Formula, Symmetry, Functional, Remark, Mixing energy relative to Pb and Ag in the Im3̄m structure [meV/atom]
Ag3Pb, Fm-3m, DFT (PBEsol), doubtful: the cell and its end members may not have kept one structure, 51.49